Simulation summary

According to r2SCAN meta-GGA, a Ga atom (bonded to 4 O; 3.88 Å from the defect) at interstitial H (charge -1; as a hydroxyl; nearest metals Ga at 2.4 Å, Ga at 2.6 Å, Zn at 2.9 Å, In at 2.9 Å and Zn at 3.0 Å) in InGaZnO4 (amorphous) (remark: not checked against measurements; a learned potential made the glass; it may ionize in a larger cell; metals trap two of the electrons, and in HSE06 such forms are almost never as stable as charge +1; includes a lasting rearrangement of the glass; without the cell's charged background, about 0.2 eV higher per unit of positive charge; with the core hole its sign may differ) has a Ga 1s XPS binding energy shift (initial-state approximation) referenced to the mean of all Ga sites in the defect-free film of -0.22 eV and a Ga 1s BE shift (initial state only, same atom, defective minus pristine) of -0.06 eV.
According to r2SCAN meta-GGA, a Ga atom (bonded to 5 O; 3.92 Å from the defect) at an O vacancy (charge 0; the missing O was bonded to 4 Ga; nearest metals Ga at 1.5 Å, Ga at 1.8 Å, Ga at 2.3 Å, Ga at 2.3 Å and Ga at 3.4 Å) in amorphous Ga2O3 (remark: not checked against measurements; a learned potential made the glass; with the core hole its sign may differ) has a Ga 1s XPS binding energy shift (initial-state approximation) referenced to the mean of all Ga sites in the defect-free film of -0.27 eV and a Ga 1s BE shift (initial state only, same atom, defective minus pristine) of -0.06 eV.